## amorphous oxide of In and Zn in the atomic ratio 1:2, Zn atom (bonded to 4 O; 3.69 Å from the defect) at an O vacancy holding two H (charge +2; as one H on metal and a hydroxyl; the missing O was bonded to 1 In and 3 Zn; nearest metals Zn at 1.9 Å, Zn at 2.0 Å, In at 2.2 Å, Zn at 2.2 Å and Zn at 2.8 Å)
LAK on r2SCAN geometries results
remark: such values missed their lab check; a learned potential made the glass
C_Q(⁶⁷Zn): 10.6 MHz

## amorphous Ga-Zn oxide (Ga:Zn = 1:5), Zn atom (bonded to 4 O at 1.94 to 2.07 Å) (the lower in coupling of 2 such), defect-free, quenched sample 4
LAK on r2SCAN geometries results
remark: such values missed their lab check; a learned potential made the glass
C_Q(⁶⁷Zn): 13.6 MHz

## amorphous oxide of Ga and Zn in the atomic ratio 1:1, Zn atom (bonded to 4 O at 1.91 to 2.06 Å), no defects, quench #5
r2SCAN with semicore states results
remark: such values missed their lab check; a learned potential made the glass; the sign means little, as η is near 1
C_Q(⁶⁷Zn): 15.3 MHz

## amorphous oxide of In and Zn in the atomic ratio 1:5, Zn atom (bonded to 4 O at 1.91 to 2.04 Å) (the lower in coupling of 2 such), no defects, quench #3
LAK on r2SCAN geometries results
remark: such values missed their lab check; a learned potential made the glass
C_Q(⁶⁷Zn): 21.9 MHz

## amorphous oxide of In and Zn in the atomic ratio 1:3, Zn atom (bonded to 4 O; 3.60 Å from the defect) at an O vacancy (charge 0; the missing O was bonded to 4 Zn; nearest metals Zn at 1.2 Å, Zn at 1.5 Å, Zn at 2.6 Å, Zn at 3.0 Å and Zn at 3.0 Å)
LAK on r2SCAN geometries results
remark: such values missed their lab check; a learned potential made the glass; it may ionize in a larger cell; includes a lasting rearrangement of the glass
C_Q(⁶⁷Zn): 16.9 MHz

## In-Ga-Zn oxide (amorphous, 2:1:3 metal atomic ratio), Zn atom (bonded to 4 O at 1.89 to 2.00 Å), no defects, quench #3
LAK on r2SCAN geometries results
remark: such values missed their lab check; a learned potential made the glass
C_Q(⁶⁷Zn): -19.6 MHz

## amorphous oxide of Ga and Zn in the atomic ratio 1:2, Zn atom (bonded to 4 O; 3.38 Å from the defect) (the higher in coupling of 2 such) at an O vacancy holding one H (charge +1; as H on metal; the missing O was bonded to 1 Ga and 2 Zn; nearest metals Ga at 1.8 Å, Zn at 1.9 Å, Zn at 2.4 Å, Zn at 3.3 Å and Zn at 3.4 Å)
r2SCAN results
remark: such values missed their lab check; a learned potential made the glass
C_Q(⁶⁷Zn): 32.5 MHz
ηQ: 0.74